{"formula": "bare Ir(111)", "case": "ordered monolayer of the sulfonic acid C12H26O3S (R-SO3H → RSO3* + ½ H2, R = dodecyl), 3.93 molecules per nm², 1 per cell", "xc": "r²SCAN+rVV10 on rev-vdW-DF2 geometries", "remark": "not checked against measurements; a thicker slab probably binds a little more strongly", "reaction energy per molecule (from the uncoated surface and the gas, negative if favourable) [eV]": -2.13}
{"formula": "adsorbate-free Au(111) surface", "case": "ordered monolayer of the carboxylic acid C7HF5O2 (R-COOH → RCOO* + ½ H2, R = pentafluorophenyl), 3.92 molecules per nm², 2 per cell", "xc": "optB88-vdW on rev-vdW-DF2 geometries", "remark": "not checked against measurements; without the herringbone reconstruction", "reaction energy per molecule (from the uncoated surface and the gas, negative if favourable) [eV]": -0.46}
{"formula": "adsorbate-free Cu(110) surface", "case": "ordered monolayer of the carboxylic acid C7H6O2 (R-COOH → RCOO* + ½ H2, R = phenyl), 3.72 molecules per nm², 1 per cell", "xc": "optB88-vdW on rev-vdW-DF2 geometries", "remark": "not checked against measurements; a thicker slab binds a little more weakly", "reaction energy per molecule (from the uncoated surface and the gas, negative if favourable) [eV]": -1.62}
{"formula": "clean rutile SnO2(110)", "case": "ordered monolayer of the thiol C12H23F3S (R-SH → RS* + H*, R = 12,12,12-trifluorododecyl, H* on a surface anion), 3.11 molecules per nm², 2 per cell", "xc": "r²SCAN+rVV10 on rev-vdW-DF2 geometries", "remark": "not checked against measurements; sensitive to the slab's thickness", "reaction energy per molecule (from the uncoated surface and the gas, negative if favourable) [eV]": -3.04}
{"formula": "clean rutile GeO2(110)", "case": "ordered monolayer of the amine C4H11N (R-NH2 → RNH2*, R = butyl), 2.8 molecules per nm², 1 per cell", "xc": "rev-vdW-DF2", "remark": "not checked against measurements; sensitive to the slab's thickness", "reaction energy per molecule (from the uncoated surface and the gas, negative if favourable) [eV]": -2.10, "reaction energy per area (from the uncoated surface and the gas, negative if favourable) [eV/nm²]": -5.9}
{"formula": "bare Pt(111)", "case": "ordered monolayer of the thiol C2H6S (R-SH → RS* + ½ H2, R = ethyl), 4.28 molecules per nm², 2 per cell", "xc": "r²SCAN+rVV10 on rev-vdW-DF2 geometries", "remark": "not checked against measurements", "reaction energy per molecule (from the uncoated surface and the gas, negative if favourable) [eV]": -1.78, "work function of the uncoated surface [eV]": 5.84}
{"formula": "clean rutile TiO2(110)", "case": "ordered monolayer of the alcohol C4H10O (R-OH → RO* + H*, R = butyl, H* on a surface anion), 5.23 molecules per nm², 2 per cell", "xc": "r²SCAN+rVV10 on rev-vdW-DF2 geometries", "remark": "not checked against measurements; sensitive to the slab's thickness; not every molecule is bonded to the surface; protons moved, so the layer isn't quite the equation's product", "reaction energy per molecule (from the uncoated surface and the gas, negative if favourable) [eV]": -1.25}
{"formula": "Si(111), with one OH on each top Si atom", "case": "ordered monolayer of the silanetriol C18H40O3Si (O-H* + R-Si(OH)3 → O-Si(OH)2R* + H2O, R = octadecyl), 3.91 molecules per nm², 2 per cell", "xc": "BEEF-vdW on rev-vdW-DF2 geometries", "remark": "not checked against measurements; the silanes aren't cross-linked", "reaction energy per molecule (from the uncoated surface and the gas, negative if favourable) [eV]": -1.59}
{"formula": "pristine GaN(10-10)", "case": "ordered monolayer of the carboxylic acid C7H5F9O2 (R-COOH → RCOO* + H*, R = 1H,1H,2H,2H-perfluorohexyl, H* on a surface anion), 2.03 molecules per nm², 1 per cell", "xc": "r²SCAN+rVV10 on rev-vdW-DF2 geometries", "remark": "not checked against measurements", "reaction energy per molecule (from the uncoated surface and the gas, negative if favourable) [eV]": -4.38}
{"formula": "clean (001) surface of monoclinic ZrO2", "case": "ordered monolayer of the thiol C18H38S (R-SH → RS* + H*, R = octadecyl, H* on a surface anion), 2.48 molecules per nm², 2 per cell", "xc": "BEEF-vdW on rev-vdW-DF2 geometries", "remark": "not checked against measurements; the surface may rebuild to a lower form; includes a rearrangement of the surface", "reaction energy per molecule (from the uncoated surface and the gas, negative if favourable) [eV]": -2.12}
{"formula": "adsorbate-free Ta(110) surface", "case": "ordered monolayer of the amine C6H7N (R-NH2 → RNH2*, R = phenyl), 3.72 molecules per nm², 2 per cell", "xc": "rev-vdW-DF2", "remark": "not checked against measurements; a ring has leant over, and binds through its carbons", "reaction energy per molecule (from the uncoated surface and the gas, negative if favourable) [eV]": -1.72, "reaction energy per area (from the uncoated surface and the gas, negative if favourable) [eV/nm²]": -6.4}
{"formula": "pristine NiAl(110)", "case": "ordered monolayer of the carboxylic acid C19H38O2 (R-COOH → RCOO* + ½ H2, R = octadecyl), 3.46 molecules per nm², 2 per cell", "xc": "optB88-vdW on rev-vdW-DF2 geometries", "remark": "not checked against measurements", "reaction energy per molecule (from the uncoated surface and the gas, negative if favourable) [eV]": -3.69}
{"formula": "pristine (0001) face of the α polymorph of Al2O3", "case": "ordered monolayer of the phosphonic acid C7H9O3P (R-PO(OH)2 → RPO3H* + H*, R = benzyl, H* on a surface anion), 3.41 molecules per nm², 2 per cell", "xc": "BEEF-vdW on rev-vdW-DF2 geometries", "remark": "not checked against measurements; protons moved, so the layer isn't quite the equation's product; includes a rearrangement of the surface", "reaction energy per molecule (from the uncoated surface and the gas, negative if favourable) [eV]": -3.56}
{"formula": "pristine AlN(10-10)", "case": "ordered monolayer of the thiol C6H6S (R-SH → RS* + H*, R = phenyl, H* on a surface anion), 2.59 molecules per nm², 2 per cell", "xc": "BEEF-vdW on rev-vdW-DF2 geometries", "remark": "not checked against measurements", "reaction energy per molecule (from the uncoated surface and the gas, negative if favourable) [eV]": -3.00}
{"formula": "bare wurtzite ZnO(10-10)", "case": "ordered monolayer of the carboxylic acid C12H25NO2 (R-COOH → RCOO* + H*, R = 11-aminoundecyl, H* on a surface anion), 4.47 molecules per nm², 3 per cell", "xc": "r²SCAN+rVV10 on rev-vdW-DF2 geometries", "remark": "not checked against measurements", "reaction energy per molecule (from the uncoated surface and the gas, negative if favourable) [eV]": -3.07}